compound  space group  functional  result
thallium strontium uranium selenide (Tl3Sr2USe6)  C2/m, no. 12  r2SCAN+rVV10  elastic constant (C11) 65.3 GPa; elastic constant (C12) 20.2 GPa; elastic constant (C13) 26.9 GPa; elastic constant (C22) 62.3 GPa; elastic constant (C23) 23.8 GPa; elastic constant (C33) 57.6 GPa
CaPt(BO3)2  R-3, no. 148  DFT (r2SCAN)  elastic constant (C15) -11.2 GPa
NaErP2S6  P-1  DFT (r2SCAN)  elastic constant (C24) -5.2 GPa; elastic constant (C25) 1.2 GPa; elastic constant (C26) -2.9 GPa; elastic constant (C34) -9.4 GPa; elastic constant (C35) 1.2 GPa; elastic constant (C36) 2.4 GPa
CuP10  P-1  r2SCAN+rVV10  elastic constant (C44) 39.0 GPa; elastic constant (C55) 11.3 GPa; elastic constant (C66) 14.2 GPa; elastic constant (C14) 2.1 GPa; elastic constant (C15) -0.8 GPa; elastic constant (C16) -3.6 GPa
strontium copper arsenide (Sr2CuAs2)  C2/m, no. 12  r2SCAN+rVV10  elastic constant (C46) -0.7 GPa
Mg2Co5B4  Fmmm  DFT (r2SCAN)  elastic constant (C11) 358 GPa; elastic constant (C12) 89.6 GPa; elastic constant (C13) 98.6 GPa; elastic constant (C22) 258 GPa; elastic constant (C23) 147 GPa; elastic constant (C33) 380 GPa
Mn4AsP3  Pmm2  DFT (r2SCAN)  elastic constant (C55) 44.2 GPa; elastic constant (C66) 80.0 GPa
Sc-Mg-Pt compound ScMgPt  Cmcm, no. 63  DFT (r2SCAN)  elastic constant (C11) 178 GPa; elastic constant (C12) 97.3 GPa; elastic constant (C13) 75.7 GPa; elastic constant (C22) 131 GPa; elastic constant (C23) 75.5 GPa; elastic constant (C33) 154 GPa
niobium silicide (Nb6Si5)  Ibam, no. 72  DFT (r2SCAN)  elastic constant (C11) 362 GPa; elastic constant (C12) 134 GPa; elastic constant (C13) 114 GPa; elastic constant (C22) 390 GPa; elastic constant (C23) 94.3 GPa; elastic constant (C33) 343 GPa
Pr3Si2O8Cl  C2/c, no. 15  DFT (r2SCAN)  elastic constant (C44) 55.6 GPa; elastic constant (C55) 54.3 GPa; elastic constant (C66) 49.5 GPa; elastic constant (C15) -21.9 GPa; elastic constant (C25) -6.7 GPa; elastic constant (C35) -8.5 GPa
C7H11Cl4N2Sb  C2/c, no. 15  r2SCAN+rVV10  elastic constant (C11) 24.8 GPa; elastic constant (C12) 13.2 GPa; elastic constant (C13) 6.4 GPa; elastic constant (C22) 40.1 GPa; elastic constant (C23) 7.8 GPa; elastic constant (C33) 22.0 GPa
K3OCl  Pnma, no. 62  r2SCAN+rVV10  elastic constant (C11) 37.0 GPa; elastic constant (C12) 15.6 GPa; elastic constant (C13) 20.6 GPa; elastic constant (C22) 42.1 GPa; elastic constant (C23) 20.0 GPa; elastic constant (C33) 31.0 GPa